Calculated properties

[r²SCAN] Bi2PbTe4, nanosheet: valence band maximum below the vacuum level = 5.64 eV